Calculated properties

wurtzite AlN alloyed with Sc at 25% of the cation sites ((0001) film at 0% biaxial strain, one quasi-random Al36Sc12N48 cell, uniform polarization reversal through the layered hexagonal structure) was studied in GGA-PBEsol (remark: the same calculation in r2SCAN+rVV10 missed its lab check; real films switch at far lower fields), where its intrinsic coercive field from the path's steepest slope (forward) equals 23.7 MV/cm and its intrinsic coercive field from the path's steepest slope (backward) equals 23.2 MV/cm.
titanium-doped Hf₀.₅Zr₀.₅O₂ in the polar Pca2_1 phase, Ti on 6.25% of cation sites ((111) film at +2% biaxial strain, one quasi-random Hf15Zr15Ti2O64 cell, uniform polarization reversal with oxygen crossing the cation planes, through Pbcm) was studied in LDA (remark: the same calculation in r2SCAN+rVV10 missed its lab check; real films switch at far lower fields), where its intrinsic coercive field from the path's steepest slope (forward) equals 15.8 MV/cm and its intrinsic coercive field from the path's steepest slope (backward) equals 17.5 MV/cm.
Within GGA-PBEsol, HfO₂ in the polar orthorhombic Pca2_1 structure with La replacing 6.25% and Y replacing 6.25% of the cations, charge-balanced by vacancies on 3.12% of the O sites (stress-free, one quasi-random Hf28La2Y2O62 cell, uniform polarization reversal with the polar and spacer layers swapping roles) (remark: the same calculation in r2SCAN+rVV10 missed its lab check; real films switch at far lower fields) is found to have an intrinsic coercive field from the path's steepest slope (forward) of 10.8 MV/cm and an intrinsic coercive field from the path's steepest slope (backward) of 5.5 MV/cm.
wurtzite Al₀.₆₇Sc₀.₃₃N alloyed with Ga at 16.7% of the cation sites ((0001) film at +2% biaxial strain, one quasi-random Al24Sc16Ga8N48 cell, uniform polarization reversal through the layered hexagonal structure) was studied in GGA-PBEsol (remark: the same calculation in r2SCAN+rVV10 missed its lab check; real films switch at far lower fields), where its intrinsic coercive field from the path's steepest slope (forward) equals 13.6 MV/cm and its intrinsic coercive field from the path's steepest slope (backward) equals 13.5 MV/cm.
Within r2SCAN+rVV10, Sr-substituted polar orthorhombic HfO₂ with Sr on 3.12% of cation sites and 1.56% of the O sites vacant to compensate it ((111) film at 0% biaxial strain, one quasi-random Hf31SrO63 cell, uniform polarization reversal through the tetragonal structure) (remark: this method missed its lab check; the tetragonal structure is distorted; real films switch at far lower fields) is found to have an intrinsic coercive field from the path's steepest slope (forward) of 19.1 MV/cm and an intrinsic coercive field from the path's steepest slope (backward) of 12.0 MV/cm.
Within LDA, polar o-HfO₂ co-doped on the cation sublattice with In (12.5%) and Nb (12.5%) (stress-free, one quasi-random Hf24In4Nb4O64 cell, uniform polarization reversal through the tetragonal structure) (remark: the same calculation in r2SCAN+rVV10 missed its lab check; the tetragonal structure is no minimum here, so the path may pass by others; real films switch at far lower fields) is found to have an intrinsic coercive field from the path's steepest slope (forward) of 14.0 MV/cm and an intrinsic coercive field from the path's steepest slope (backward) of 14.5 MV/cm.
HfO₂ in the polar orthorhombic Pca2_1 structure with Al replacing 6.25% and Ce replacing 3.12% of the cations, charge-balanced by vacancies on 1.56% of the O sites (stress-free, one quasi-random Hf29Al2CeO63 cell, uniform polarization reversal through the tetragonal structure) was studied in r2SCAN+rVV10 (remark: this method missed its lab check; the tetragonal structure is distorted; real films switch at far lower fields), where its intrinsic coercive field from the path's steepest slope (forward) equals 13.7 MV/cm and its intrinsic coercive field from the path's steepest slope (backward) equals 10.9 MV/cm.
Within LDA, In-substituted polar orthorhombic ZrO₂ with In on 6.25% of cation sites and 1.56% of the O sites vacant to compensate it (stress-free, one quasi-random Zr30In2O63 cell, uniform polarization reversal with oxygen crossing the cation planes, through Pbcm) (remark: the same calculation in r2SCAN+rVV10 missed its lab check; real films switch at far lower fields) is found to have an intrinsic coercive field from the path's steepest slope (forward) of 17.2 MV/cm and an intrinsic coercive field from the path's steepest slope (backward) of 15.0 MV/cm.
Within LDA, polar o-HfO₂ co-doped on the cation sublattice with Lu (3.12%) and Nb (3.12%) (stress-free, one quasi-random Hf30LuNbO64 cell, uniform polarization reversal with oxygen crossing the cation planes, through Pbcm) (remark: the same calculation in r2SCAN+rVV10 missed its lab check; real films switch at far lower fields) is found to have an intrinsic coercive field from the path's steepest slope (forward) of 21.7 MV/cm and an intrinsic coercive field from the path's steepest slope (backward) of 21.4 MV/cm.
Within GGA-PBEsol, polar orthorhombic (Pca21) Hf0.5Zr0.5O2 with Ga on 6.25% of the cation sites and Ta on 6.25% of the cation sites (stress-free, one quasi-random Hf14Zr14Ga2Ta2O64 cell, uniform polarization reversal through the tetragonal structure) (remark: the same calculation in r2SCAN+rVV10 missed its lab check; real films switch at far lower fields) is found to have an intrinsic coercive field from the path's steepest slope (forward) of 9.7 MV/cm and an intrinsic coercive field from the path's steepest slope (backward) of 10.4 MV/cm.
Within LDA, polar orthorhombic (Pca21) Hf0.5Zr0.5O2 with La on 6.25% of the cation sites, Si on 3.12% of the cation sites and compensating vacancies on 1.56% of the O sites (stress-free, one quasi-random Zr15Hf14La2SiO63 cell, uniform polarization reversal with the polar and spacer layers swapping roles) (remark: the same calculation in r2SCAN+rVV10 missed its lab check; includes an atom's hop to another site; real films switch at far lower fields) is found to have an intrinsic coercive field from the path's steepest slope (forward) of 13.0 MV/cm and an intrinsic coercive field from the path's steepest slope (backward) of 25.1 MV/cm.
Gd-substituted polar orthorhombic ZrO₂ with Gd on 6.25% of cation sites and 1.56% of the O sites vacant to compensate it ((111) film at -1% biaxial strain, one quasi-random Zr30Gd2O63 cell, uniform polarization reversal with oxygen crossing the cation planes, through Pbcm) was studied in LDA (remark: the same calculation in r2SCAN+rVV10 missed its lab check; real films switch at far lower fields), where its intrinsic coercive field from the path's steepest slope (forward) equals 15.6 MV/cm and its intrinsic coercive field from the path's steepest slope (backward) equals 14.3 MV/cm.
Al-substituted polar orthorhombic HfO₂ with Al on 6.25% of cation sites and 1.56% of the O sites vacant to compensate it (stress-free, one quasi-random Hf30Al2O63 cell, uniform polarization reversal with oxygen crossing the cation planes, through Pbcm) was studied in r²SCAN (remark: the same calculation in r2SCAN+rVV10 missed its lab check; real films switch at far lower fields), where its intrinsic coercive field from the path's steepest slope (forward) equals 19.8 MV/cm and its intrinsic coercive field from the path's steepest slope (backward) equals 16.8 MV/cm.
Pca2₁ ZrO₂ with 12.5% Sc on cation sites and 6.25% F on anion sites (stress-free, one quasi-random Zr28Sc4O60F4 cell, uniform polarization reversal through the tetragonal structure) was studied in LDA (remark: the same calculation in r2SCAN+rVV10 missed its lab check; real films switch at far lower fields), where its intrinsic coercive field from the path's steepest slope (forward) equals 12.2 MV/cm and its intrinsic coercive field from the path's steepest slope (backward) equals 11.3 MV/cm.
Within LDA, polar o-ZrO₂ co-doped on the cation sublattice with Lu (6.25%) and Nb (6.25%) (stress-free, one quasi-random Zr28Lu2Nb2O64 cell, uniform polarization reversal with oxygen crossing the cation planes, through Pbcm) (remark: the same calculation in r2SCAN+rVV10 missed its lab check; real films switch at far lower fields) is found to have an intrinsic coercive field from the path's steepest slope (forward) of 14.5 MV/cm and an intrinsic coercive field from the path's steepest slope (backward) of 14.7 MV/cm.
Within GGA-PBEsol, wurtzite AlN alloyed with B at 16.7% of the cation sites ((0001) film at +2% biaxial strain, one quasi-random Al40B8N48 cell, uniform polarization reversal through the layered hexagonal structure) (remark: the same calculation in r2SCAN+rVV10 missed its lab check; real films switch at far lower fields) is found to have an intrinsic coercive field from the path's steepest slope (forward) of 30.0 MV/cm and an intrinsic coercive field from the path's steepest slope (backward) of 30.1 MV/cm.
polar o-Hf₀.₅Zr₀.₅O₂ co-doped on the cation sublattice with Ca (6.25%) and Nb (12.5%) (stress-free, one quasi-random Hf13Zr13Nb4Ca2O64 cell, uniform polarization reversal through the tetragonal structure) was studied in r2SCAN+rVV10 (remark: this method missed its lab check; the tetragonal structure is no minimum here, so the path may pass by others; real films switch at far lower fields), where its intrinsic coercive field from the path's steepest slope (forward) equals 10.0 MV/cm and its intrinsic coercive field from the path's steepest slope (backward) equals 13.4 MV/cm.
Within r2SCAN+rVV10, Pb-substituted polar orthorhombic HfO₂ with Pb on 9.38% of cation sites and 4.69% of the O sites vacant to compensate it (stress-free, one quasi-random Hf29Pb3O61 cell, uniform polarization reversal with oxygen crossing the cation planes, through Pbcm) (remark: this method missed its lab check; real films switch at far lower fields) is found to have an intrinsic coercive field from the path's steepest slope (forward) of 16.1 MV/cm and an intrinsic coercive field from the path's steepest slope (backward) of 17.6 MV/cm.
polar o-HfO₂ co-doped on the cation sublattice with La (3.12%) and Ta (3.12%) (stress-free, one quasi-random Hf30LaTaO64 cell, uniform polarization reversal through the tetragonal structure) was studied in r²SCAN (remark: the same calculation in r2SCAN+rVV10 missed its lab check; real films switch at far lower fields), where its intrinsic coercive field from the path's steepest slope (forward) equals 17.1 MV/cm and its intrinsic coercive field from the path's steepest slope (backward) equals 16.5 MV/cm.
Within r2SCAN+rVV10, Ca-substituted polar orthorhombic HfO₂ with Ca on 3.12% of cation sites and 1.56% of the O sites vacant to compensate it ((111) film at -2% biaxial strain, one quasi-random Hf31CaO63 cell, uniform polarization reversal with the polar and spacer layers swapping roles) (remark: this method missed its lab check; real films switch at far lower fields) is found to have an intrinsic coercive field from the path's steepest slope (forward) of 13.2 MV/cm and an intrinsic coercive field from the path's steepest slope (backward) of 9.7 MV/cm.
Al-substituted polar orthorhombic Hf₀.₅Zr₀.₅O₂ with Al on 6.25% of cation sites and 1.56% of the O sites vacant to compensate it ((111) film at +1% biaxial strain, one quasi-random Hf15Zr15Al2O63 cell, uniform polarization reversal through the tetragonal structure) was studied in GGA-PBEsol (remark: the same calculation in r2SCAN+rVV10 missed its lab check; the tetragonal structure is distorted; real films switch at far lower fields), where its intrinsic coercive field from the path's steepest slope (forward) equals 9.0 MV/cm and its intrinsic coercive field from the path's steepest slope (backward) equals 5.1 MV/cm.
Within r²SCAN, polar o-ZrO₂ co-doped on the cation sublattice with In (3.12%) and Nb (3.12%) (stress-free, one quasi-random Zr30InNbO64 cell, uniform polarization reversal with the polar and spacer layers swapping roles) (remark: the same calculation in r2SCAN+rVV10 missed its lab check; another path to the same state is lower; real films switch at far lower fields) is found to have an intrinsic coercive field from the path's steepest slope (forward) of 11.7 MV/cm and an intrinsic coercive field from the path's steepest slope (backward) of 11.6 MV/cm.
Zr-doped polar orthorhombic (Pca2_1) HfO₂ with Zr on 50% of cation sites, the dopants filling adjacent cation planes normal to the polar phase's c axis in turn (stress-free, Hf16Zr16O64 cell, uniform polarization reversal with the polar and spacer layers swapping roles) was studied in LDA (remark: the same calculation in r2SCAN+rVV10 missed its lab check; another path to the same state is lower; real films switch at far lower fields), where its intrinsic coercive field from the path's steepest slope (forward) equals 21.6 MV/cm and its intrinsic coercive field from the path's steepest slope (backward) equals 21.6 MV/cm.
Ca and V co-doped wurtzite AlN (8.33% and 4.17% of cation sites, respectively) (stress-free, one quasi-random Al42Ca4V2N48 cell, uniform polarization reversal through the layered hexagonal structure) was studied in r²SCAN (remark: the same calculation in r2SCAN+rVV10 missed its lab check; real films switch at far lower fields), where its intrinsic coercive field from the path's steepest slope (forward) equals 27.0 MV/cm and its intrinsic coercive field from the path's steepest slope (backward) equals 26.5 MV/cm.